Calculated properties

r2SCAN-D4//ωB97X-D3(BJ) run on product complex of the gas-phase reaction SiCl3(CH2CH2CH3) + Si(NH2)4 → Si(NH2)3(NHSiCl2(CH2CH2CH3)) + HCl, singlet; second reactant: a molecular model of an amino group; surface modeled: silicon nitride (remark: not checked against measurements) finished: H_rel (298 K, separated reactants as zero) = -35.9 kJ/mol
PBE0-D3(BJ)//ωB97X-D3(BJ) run on the reactant complex of the gas-phase oxidative addition MoCp2 + SiH2Cl2 → MoH(SiHCl2)Cp2, triplet (remark: not checked against measurements) finished: H_rel (298 K, separated reactants as zero) = -16.9 kJ/mol
PBE0-D3(BJ)//ωB97X-D3(BJ) run on intermediate of the gas-phase ligand exchange Ni(CH2CHCH2)Cp + BH3 → NiHCp + BH2CH2CHCH2, total spin 0, having both the existing and the new bonds (remark: not checked against measurements) finished: H_rel (298 K, separated reactants as zero) = -99.3 kJ/mol
ωB97M-V//ωB97X-D3(BJ) run on pre-reactive complex in the gas-phase insertion reaction of Al(CH3)2Cl with SiH2 to give Al(SiH2Cl)(CH3)2, calculated as a singlet (remark: not checked against measurements) finished: H_rel (298 K, separated reactants as zero) = -121.8 kJ/mol
ωB97M-V//ωB97X-D3(BJ) run on reactant complex of the gas-phase reaction HfCp2Cl2 + B(OH)(OSiH3)2 → Hf(OB(OSiH3)2)CpCl2 + CpH, singlet; second reactant: a molecular model of boron's hydroxyl; surface modeled: silica (remark: not checked against measurements) finished: H_rel (298 K, separated reactants as zero) = -32.7 kJ/mol
PW6B95-D3(BJ)//ωB97X-D3(BJ) run on reactant complex of the gas-phase ligand exchange Ir(acac)(CO)2 + AlH3 → IrH(CO)2 + AlH2(acac), singlet; acac: acetylacetonate (remark: not checked against measurements) finished: H_rel (298 K, separated reactants as zero) = -70.9 kJ/mol
PW6B95-D3(BJ)//ωB97X-D3(BJ) run on intermediate complex in the ligand exchange TaF5 + AlH3 → TaHF4 + AlH2F in the gas phase, total spin 0, having both the existing and the new bonds (remark: not checked against measurements) finished: H_rel (298 K, separated reactants as zero) = -129.7 kJ/mol
PW6B95-D3(BJ)//ωB97X-D3(BJ) run on reactant complex of the gas-phase reaction Hf(CH3O)3Cp + Si(OH)(NH2)3 → Hf(OSi(NH2)3)(CH3O)3 + CpH, singlet; second reactant: a molecular model of a silanol on nitride; surface modeled: silicon nitride (remark: not checked against measurements) finished: H_rel (298 K, separated reactants as zero) = -64.7 kJ/mol
PW6B95-D3(BJ)//ωB97X-D3(BJ) run on the reactant complex of the gas-phase protolysis RhCl(CO)2 + H2O2 → Rh(OOH)(CO)2 + HCl, singlet (remark: not checked against measurements) finished: H_rel (298 K, separated reactants as zero) = -100.0 kJ/mol
r2SCAN-D4//ωB97X-D3(BJ) run on MoH(O)2F···Al(CH3)2F product complex formed by gas-phase ligand exchange between MoO2F2 and AlH(CH3)2, calculated as a singlet (remark: not checked against measurements) finished: H_rel (298 K, separated reactants as zero) = -174.9 kJ/mol
PW6B95-D3(BJ)//ωB97X-D3(BJ) run on product complex of the gas-phase silylation Ir(MeCp)(chd) + SiH4 → Ir(SiH3)(chd) + MeCpH, singlet; MeCpH: 1-methylcyclopentadiene, chd: 1,3-cyclohexadiene (remark: not checked against measurements) finished: H_rel (298 K, separated reactants as zero) = -18.3 kJ/mol
ωB97M-V//ωB97X-D3(BJ) run on reactant complex of the gas-phase abstraction Ru(EtCp)(dmpd) + H → Ru(cyclo[C(CH2CH2)CHCHCHCH])(dmpd) + H2, doublet; dmpd: 2,4-dimethylpentadienyl (remark: not checked against measurements) finished: H_rel (298 K, separated reactants as zero) = -80.3 kJ/mol
r2SCAN-D4//ωB97X-D3(BJ) run on Nb(C2H5)Br4···Al(C2H5)2Br product complex formed by gas-phase ligand exchange between NbBr5 and Al(C2H5)3, calculated as a singlet (remark: not checked against measurements) finished: H_rel (298 K, separated reactants as zero) = -117.6 kJ/mol
PBE0-D3(BJ)//ωB97X-D3(BJ) run on CuI···AlClI2 product complex formed by gas-phase ligand exchange between CuCl and AlI3, calculated as a singlet (remark: not checked against measurements) finished: H_rel (298 K, separated reactants as zero) = -229.1 kJ/mol
ωB97M-V//ωB97X-D3(BJ) run on intermediate complex in the ligand exchange NiCl2 + AlH3 → NiHCl + AlH2Cl in the gas phase, triplet state, old and new bonds both present (remark: not checked against measurements) finished: H_rel (298 K, separated reactants as zero) = -174.3 kJ/mol
PBE0-D3(BJ)//ωB97X-D3(BJ) run on an intermediate of the gas-phase ligand exchange Nb(CH3O)5 + SiH2Cl2 → Nb(CH3O)4Cl + SiH2ClOCH3, singlet, with both the old and the new bonds (remark: not checked against measurements) finished: H_rel (298 K, separated reactants as zero) = -38.2 kJ/mol
ωB97M-V//ωB97X-D3(BJ) run on reactant complex of the gas-phase abstraction MoHCp(CO)3 + OH → MoCp(CO)3 + H2O, spin multiplicity 2 (remark: not checked against measurements) finished: H_rel (298 K, separated reactants as zero) = -49.3 kJ/mol
PBE0-D3(BJ)//ωB97X-D3(BJ) run on reactant complex of the gas-phase protolysis Ir(EtCp)(cod) + HCOOH → Ir(HCOO)(cod) + EtCpH, singlet; EtCpH: 1-ethylcyclopentadiene, cod: 1,5-cyclooctadiene (remark: not checked against measurements) finished: H_rel (298 K, separated reactants as zero) = -37.6 kJ/mol
r2SCAN-D4//ωB97X-D3(BJ) run on TaHF4···AlH2F product complex formed by gas-phase ligand exchange between TaF5 and AlH3, calculated as a singlet (remark: not checked against measurements) finished: H_rel (298 K, separated reactants as zero) = -136.6 kJ/mol
ωB97M-V//ωB97X-D3(BJ) run on the reactant complex of the gas-phase ligand exchange GaF3 + SiH2Cl2 → GaHF2 + SiHCl2F, singlet (remark: not checked against measurements) finished: H_rel (298 K, separated reactants as zero) = -56.2 kJ/mol
ωB97M-V//ωB97X-D3(BJ) run on post-reactive complex in the gas-phase abstraction reaction of H atoms with MoF6 to give MoF5 and HF, spin multiplicity 2 (remark: not checked against measurements) finished: H_rel (298 K, separated reactants as zero) = -254.5 kJ/mol
PBE0-D3(BJ)//ωB97X-D3(BJ) run on pre-reactive complex of the abstraction IrH(CO)4 + OH → Ir(CO)4 + H2O in the gas phase, spin multiplicity 2 (remark: not checked against measurements; strong spin-orbit coupling is left out) finished: H_rel (298 K, separated reactants as zero) = -39.8 kJ/mol
ωB97M-V//ωB97X-D3(BJ) run on the product complex of the gas-phase abstraction MoH2Cp2 + Cl → MoHCp2 + HCl, doublet (remark: not checked against measurements) finished: H_rel (298 K, separated reactants as zero) = -186.0 kJ/mol
PW6B95-D3(BJ)//ωB97X-D3(BJ) run on product complex of the gas-phase reaction Ru(C2H5)Cp(CO)2 + Si(NH2)4 → Ru(NHSi(NH2)3)(C2H5)(CO)2 + CpH, singlet; second reactant: a molecular model of an amino group; surface modeled: silicon nitride (remark: not checked against measurements) finished: H_rel (298 K, separated reactants as zero) = 73.2 kJ/mol
r2SCAN-D4//ωB97X-D3(BJ) run on reactant complex of the gas-phase reaction CH3C(O)OH + Si(OH)3(Si(OH)3) → SiH(OH)3 + Si(OH)3(OC(O)(CH3)), singlet; second reactant: a molecular model of an oxygen vacancy, which is an Si-Si bond; surface modeled: silica (remark: not checked against measurements) finished: H_rel (298 K, separated reactants as zero) = -58.1 kJ/mol
PW6B95-D3(BJ)//ωB97X-D3(BJ) run on Al(C2H5)Cl2···Al(C2H5)2Cl product complex formed by gas-phase ligand exchange between AlCl3 and Al(C2H5)3, calculated as a singlet (remark: not checked against measurements) finished: H_rel (298 K, separated reactants as zero) = -173.6 kJ/mol
r2SCAN-D4//ωB97X-D3(BJ) run on encounter complex in the gas-phase protolytic reaction of MoF5 with HI yielding MoF4I and HF, spin multiplicity 2 (remark: not checked against measurements) finished: H_rel (298 K, separated reactants as zero) = -24.0 kJ/mol
r2SCAN-D4//ωB97X-D3(BJ) run on gas-phase complex formed between WCl5 and Si(OH)(NH2)3 before they react to yield W(OSi(NH2)3)Cl4 and HCl, doublet; second reactant: a molecular model of a silanol on nitride; surface modeled: silicon nitride (remark: not checked against measurements; strong spin-orbit coupling is left out) finished: H_rel (298 K, separated reactants as zero) = -124.2 kJ/mol
PW6B95-D3(BJ)//ωB97X-D3(BJ) run on pre-reaction complex for Mo(CO)5 + B(OH)(OSiH3)2 → MoH(OB(OSiH3)2)(CO)5 in the gas phase, singlet; second reactant: a molecular model of boron's hydroxyl; surface modeled: silica (remark: not checked against measurements) finished: H_rel (298 K, separated reactants as zero) = -74.1 kJ/mol
ωB97M-V//ωB97X-D3(BJ) run on gas-phase complex formed between TaF5 and CH3CH(CH3)OH before protolysis releases HF and leaves Ta(CH3CH(CH3)O)F4, calculated as a singlet (remark: not checked against measurements) finished: H_rel (298 K, separated reactants as zero) = -116.8 kJ/mol
PW6B95-D3(BJ)//ωB97X-D3(BJ) run on reactant complex of the gas-phase reaction Si(CH3)3(N(CH3)2) + Si(OH)(CH3)(OSiH3)2 → Si(CH3)(OSiH3)2(OSi(CH3)3) + HN(CH3)2, singlet; second reactant: a molecular model of a silanol beside a methyl; surface modeled: a low-k organosilicate (remark: not checked against measurements) finished: H_rel (298 K, separated reactants as zero) = -44.7 kJ/mol
PW6B95-D3(BJ)//ωB97X-D3(BJ) run on the reactant complex of the gas-phase protolysis AlF3 + CH3OH → Al(CH3O)F2 + HF, singlet (remark: not checked against measurements) finished: H_rel (298 K, separated reactants as zero) = -138.7 kJ/mol